DFT results

compound & case & functional & remark & log10 of the upper limit to the rate constant in s⁻¹ at 300 °C in 100 Pa of N$_{2}$ \\
\hline
the gas-phase reaction cyclo[C(C(CH2)(CH3))CHCHC(CH3)CHCH] → cyclo[C(C(CH2)(CH3))CHCHC(CH2)CHCH] + H & - & a collision-limit estimate on ωB97M(2)//PBE0-D3(BJ) with Lindemann falloff & not checked against measurements & -18.1 \\
the gas-phase reaction ZnF2 → ZnF + F & - & a collision-limit estimate on r2SCAN-D4//PBE0-D3(BJ) with Lindemann falloff & not checked against measurements & -33.5 \\
gas-phase reaction Al(CH3)F2 → AlF2 + CH3 & - & a collision-limit estimate on CCSD(T)//PBE0-D3(BJ) with Lindemann falloff & not checked against measurements & -14.9 \\
gas-phase reaction SiH3CH3 → SiH2CH3 + H & - & a collision-limit estimate on ωB97M-V//PBE0-D3(BJ) with Lindemann falloff & not checked against measurements & -18.4 \\
the gas-phase reaction TaI4 → TaI3 + I & - & a collision-limit estimate on CCSD(T)//PBE0-D3(BJ) with Lindemann falloff & not checked against measurements & -11.3 \\
gas-phase reaction Al(CH3CH(CH2)CH3)Br2 → AlBr2 + CH3CH(CH2)CH3 & - & a collision-limit estimate on r2SCAN-D4//PBE0-D3(BJ) with Lindemann falloff & not checked against measurements & -7.4 \\
gas-phase reaction AlH2(Me-amd) → AlH2 + Me-amd & Me-amd: N,N'-dimethylacetamidinate & a collision-limit estimate on PBE0-D3(BJ) with Lindemann falloff & not checked against measurements & -25.1 \\
gas-phase reaction Al(C2H5)2Cl → Al(C2H5)2 + Cl & - & a collision-limit estimate on CCSD(T)//PBE0-D3(BJ) with Lindemann falloff & not checked against measurements & -29.5 \\
gas-phase reaction AlH2(iPr-amd) → AlH2(CH3) + CH3CH(CH3)NC(CH3)NCHCH3 & iPr-amd: N,N'-diisopropylacetamidinate & transition-state theory on r2SCAN-D4//PBE0-D3(BJ) with Lindemann falloff & the same calculation in ωB97M-V missed its lab check on main-group rates; the saddle lies below the separated products; a bond opens before this saddle, over an unknown barrier & -6.3 \\
the gas-phase reaction MoO2F2 → MoOF2 + O & - & a collision-limit estimate on r2SCAN-D4//PBE0-D3(BJ) with Lindemann falloff & not checked against measurements & -41.8 \\
the gas-phase reaction Co(CO)4 → Co(CO)3 + CO & - & a collision-limit estimate on r2SCAN-D4//PBE0-D3(BJ) with Lindemann falloff & not checked against measurements & 2.7 \\
gas-phase reaction SiI3CH3 → SiI2CH3 + I & - & a collision-limit estimate on ωB97M(2)//PBE0-D3(BJ) with Lindemann falloff & not checked against measurements & -9.8 \\
the gas-phase reaction Co(iPr-amd)2 → Co(CH3CH(CH3)NC(CH3)NCHCH3)(iPr-amd) + CH3 & iPr-amd: N,N'-diisopropylacetamidinate & a collision-limit estimate on ωB97M(2)//PBE0-D3(BJ) with Lindemann falloff & not checked against measurements; a ground state's spin is unsure & -8.8 \\
gas-phase reaction CH3CH(OH)CH2NCH2 → CH3CH(CH2)OH + CH2N & - & a collision-limit estimate on ωB97M-V//PBE0-D3(BJ) with Lindemann falloff & not checked against measurements & -8.9 \\
gas-phase reaction cyclo[C(O)CH2CHCHCHCHCHCH] → cyclo[C(O)CHCHCHCHCHCHCH] + H & - & a collision-limit estimate on CCSD(T)//PBE0-D3(BJ) with Lindemann falloff & not checked against measurements; a species has a lower, rearranged form & -16.9 \\
gas-phase reaction Ru3(CO)12 → Ru3(CO)11 + CO & - & a collision-limit estimate on PBE0-D3(BJ) with Lindemann falloff & not checked against measurements & 3.7 \\